Compound & Space group & Method & States at the Fermi level [per eV per atom] \\
\hline
niobium platinum nitride Nb$_{2}$PtN & Cmcm & r²SCAN & 0.43 \\